With r²SCAN, we obtain for La3Mg3PdAu2 (space group P-62m, no. 189) an avg. Bader vol. (La) of 24.7 Å3, an avg. Bader vol. (Mg) of 9.9 Å3, an avg. Bader vol. (Pd) of 44.4 Å3 and an avg. Bader vol. (Au) of 38.6 Å3.
Calculations on Tl2Ca2O5 (space group Cmc2_1, no. 36) with r²SCAN yield an avg. Bader vol. (Tl) of 16.0 Å3, an avg. Bader vol. (Ca) of 11.9 Å3 and an avg. Bader vol. (O) of 14.3 Å3.
Calculations on Cs2RbIrCl6 (space group Fm-3m, no. 225) with r2SCAN+rVV10 yield an avg. Bader vol. (Cs) of 40.2 Å3, an avg. Bader vol. (Rb) of 24.5 Å3, an avg. Bader vol. (Ir) of 14.7 Å3 and an avg. Bader vol. (Cl) of 31.5 Å3.
With r2SCAN+U, we obtain for Cs2UBr2Cl4 (space group I4/mmm, no. 139) an avg. Bader vol. (Cs) of 40.3 Å3, an avg. Bader vol. (U) of 19.0 Å3, an avg. Bader vol. (Br) of 41.1 Å3 and an avg. Bader vol. (Cl) of 35.5 Å3.
With r2SCAN+rVV10, we obtain for C18H11BrN3O4Re (space group P-1, no. 2) an avg. Bader vol. (Re) of 14.1 Å3, an avg. Bader vol. (C) of 9.9 Å3, an avg. Bader vol. (O) of 19.1 Å3, an avg. Bader vol. (N) of 13.3 Å3, an avg. Bader vol. (H) of 5.9 Å3 and an avg. Bader vol. (Br) of 38.6 Å3.
With r²SCAN, we obtain for Zn5Al2 (space group P4/mbm) an avg. Bader vol. (Zn) of 17.4 Å3 and an avg. Bader vol. (Al) of 12.0 Å3.
Calculations on Tl2Pa3Se8 (space group C2/m) with r2SCAN+rVV10 yield an avg. Bader vol. (Tl) of 33.0 Å3, an avg. Bader vol. (Pa) of 20.6 Å3 and an avg. Bader vol. (Se) of 37.5 Å3.
Calculations on Pu2NCl3 (space group Iba2) with r2SCAN+U yield an avg. Bader vol. (Pu) of 20.7 Å3, an avg. Bader vol. (N) of 14.6 Å3 and an avg. Bader vol. (Cl) of 28.5 Å3.
With r2SCAN+rVV10, we obtain for Te2I (space group Pnma, no. 62) an avg. Bader vol. (Te) of 34.0 Å3 and an avg. Bader vol. (I) of 43.2 Å3.
Calculations on Y3Ir2Sn3 (space group Cmcm, no. 63) with r²SCAN yield an avg. Bader vol. (Y) of 16.3 Å3, an avg. Bader vol. (Ir) of 28.5 Å3 and an avg. Bader vol. (Sn) of 26.2 Å3.
Calculations on LiSr2SiO4F (space group P2_1/m, no. 11) with r²SCAN yield an avg. Bader vol. (Li) of 3.0 Å3, an avg. Bader vol. (Sr) of 16.1 Å3, an avg. Bader vol. (Si) of 2.7 Å3, an avg. Bader vol. (O) of 15.5 Å3 and an avg. Bader vol. (F) of 13.4 Å3.
Calculations on AcPa9O20 (space group P-1) with r²SCAN yield an avg. Bader vol. (Ac) of 19.8 Å3, an avg. Bader vol. (Pa) of 16.4 Å3 and an avg. Bader vol. (O) of 12.6 Å3.